When indium on a lattice site complexed with interstitial silicon (In$_{\mathrm{Si}}$–Si$_{\mathrm{i}}$) in diamond cubic silicon in Fd$\bar{3}$m, cubic (C3v-symmetric defect, net charge +1) is calculated with PBEsol at r²SCAN's lattice, the Si–In bond length at the defect (64-site supercell, single k-point) is 2.535 Å.